DFT results

| Formula | Space group | System | Functional | Calculated smallest direct gap [eV] |
|---|---|---|---|---|
| Ag2 Cl6 Zr1 | #148 | - | DFT (PBEsol) | 2.637 |
| ordered Sr0.5Ca0.5Br2 | #65 | - | DFT (r2SCAN) | 5.067 |
| ordered Mg0.4Zn0.6Se0.8Te0.2 | #160 | - | PBEsol+U | 0.517 |
| WN2 (tungsten dinitride) | #187 | -1.2% biaxial strain in the (10-10) plane | r2SCAN+SOC | 1.359 |
| Ba2 Mg1 O6 Te1 | #225 | - | HSE06@PBE | 3.827 |
| As1 B4 P2 Sb1 | #25 | at 20 GPa | DD-r2SCANH | 1.361 |
| Se1 Te2 Zn3 | #186 | - | WC | 0.549 |
| Br1 Cl1 H2 O2 Sr2 | #156 | - | OFR2 | 4.765 |
| Li4OBr2 | I4/mmm | +2.25% uniaxial strain along [110], other dimensions held | TASK | 7.447 |
| ordered ZnS0.75Se0.25 | #115 | - | DD-RSH-CAM | 3.685 |
| RbLiWO4 | I-4 | -2.4% uniaxial strain along [001] | hybrid DFT (HSE06) | 6.445 |
| sanmartinite (zinc tungstate) | - | -1.2% uniaxial strain along [001] | DFT (LDA) | 2.856 |
| Mg3 S1 Te2 | #9 | -1.5% biaxial strain in the (001) plane | DFT (PBEsol) | 2.305 |
| F (fluorine) | #176 | at 1 GPa | evGW@r2SCAN | 13.91 |
| ordered Mg0.375Zn0.625S0.625Te0.375 | #156 | - | hybrid DFT (HSE06) | 1.363 |
| As2 F2 O6 Zr1 | #164 | - | r2SCAN0 | 7.049 |